Computed values

Calculations on cesium hexachlorouranate(IV) in P-3m1 with DFT-HSE06 yield a highest U on-site moment magnitude within atom-centered spheres of 1.87 μ_B.